DFT results

PBEsol+SOC run on Zr2TaN3 [Immm, #71], with the lattice vectors of Zr2VN3 finished: N(E) within ~0.2 eV of EF = 0.352 states/eV per atom
optB88-vdW+U run on KSrTi2O6 [P4/mmm, #123] finished: N(E) within ~0.2 eV of EF = 0.471 states/eV per atom
PET-OMAD-S (machine-learned potential) run on Y2S2Te [Immm, #71] finished: cell volume per atom = 29 A^3/atom
r2SCAN meta-GGA run on MgCd2ZnO4 [R3m, #160], [0001], [11-20] shear strain component = +3.6% (remark: without LO-TO splitting) finished: highest-frequency Γ mode without LO–TO splitting = 612 cm-1
GGA-PBEsol run on Pt4GaGe [P4/mmm] finished: C33 = 319.2 GPa, C44 = 61.23 GPa, Drude ħω_p (rms average over x, y and z) = 5.848 eV, Drude plasma frequency for light polarized in the basal plane = 5.850 eV, ħω_p,c = 5.843 eV, direction-averaged resistivity scaling figure of merit (ρ0λ) = 17.78 10⁻¹⁶ Ω m²
r2SCAN meta-GGA run on InB3N3P [R3m, #160] finished: mass per unit volume = 4.738 g cm⁻³, average nearest-neighbor distance = 1.616 angstrom, lattice parameter a = 2.992 angstrom, unit-cell parameter c = 29.87 angstrom, avg. NN distance at the In site (3 neighbors) = 2.050 angstrom
r2SCAN+SOC run on Na2SrPbCl6 [R3, #146] (remark: doubtful) finished: hole effective mass (harmonic mean over directions) = 9.162 m_0
MACE-MPA-0 (machine-learned potential) run on VCrNi8 [P4/m, #83] finished: Hill-averaged shear modulus GH = 92.77 GPa, Hill-averaged Young's modulus = 241.7 GPa, highest zone-center phonon frequency of the computed cell = 246.9 cm-1, ΔH_mix relative to VNi4 (I4/m) and CrNi4 (I4/m) = -3.501 meV atom⁻¹, Hill-averaged Poisson ratio = 0.303, longitudinal sound velocity vl (polycrystalline) = 6.200 km/s